Computed values

| formula | symmetry | functional | remark | result |
|---|---|---|---|---|
| monoclinic Se2S | P2_1 | r2SCAN and r2SCAN+rVV10 | signs depend on the cell's orientation | ions' part of the Pockels coefficient (r22) 3.78 pm/V; ions' part of the Pockels coefficient (r63) 1.12 pm/V; ions' part of the Pockels coefficient (r41) -0.10 pm/V; ions' part of the Pockels coefficient (r52) 0.09 pm/V; ions' part of the Pockels coefficient (r43) 0.71 pm/V; ions' part of the Pockels coefficient (r61) 0.21 pm/V |
| cubic TaRhSn | F-43m | DFT (r2SCAN) | signs depend on the cell's orientation | ions' part of the Pockels coefficient (r41) -0.94 pm/V |
| monoclinic AuPS2 | Pm | r2SCAN and r2SCAN+rVV10 | signs depend on the cell's orientation | ions' part of the Pockels coefficient (r42) -3.59 pm/V; ions' part of the Pockels coefficient (r31) -0.37 pm/V; ions' part of the Pockels coefficient (r53) -0.03 pm/V; ions' part of the Pockels coefficient (r11) 0.31 pm/V; ions' part of the Pockels coefficient (r23) -0.14 pm/V; ions' part of the Pockels coefficient (r62) -0.33 pm/V |
| orthorhombic Sr2LaTaN4 | Pmn2_1 | DFT (r2SCAN) | signs depend on the cell's orientation | ions' part of the Pockels coefficient (r33) 4.87 pm/V; ions' part of the Pockels coefficient (r23) -2.02 pm/V; ions' part of the Pockels coefficient (r13) -2.30 pm/V; ions' part of the Pockels coefficient (r42) -0.59 pm/V; ions' part of the Pockels coefficient (r51) -0.57 pm/V |